DFT results

clean GaSb(110), neutral Si atom on Ga's site, 1.58 nm² cell | r2SCAN+rVV10 | Bader charge of the Si atom (in the top atomic layer) 0.06 e | Bader charge of the Si atom (in the second atomic layer) 0.16 e | Bader charge of the Si atom (in the third atomic layer) 0.17 e | Bader charge of the Si atom (in the fourth atomic layer) 0.17 e | Bader charge of the Si atom (in the sixth atomic layer) 0.16 e
Al₈SbAs₇ (F4̄3m), silicon on the antimony site, chemically ordered alloy | r2SCAN meta-GGA | Bader charge of the Si atom (defect charge 0) -2.23 e | Bader charge of the Si atom (defect charge -1) -2.45 e
InAl3As4 (P-43m), Si on In's site, an ordered alloy | r2SCAN meta-GGA | Bader charge of the Si atom (defect charge +1) 1.19 e | Bader charge of the Si atom (defect charge -1) 0.53 e
GaAlSb₂ (P4̄m2), silicon on the antimony site, chemically ordered alloy | r2SCAN+rVV10 | Bader charge of the Si atom (defect charge -1) -1.22 e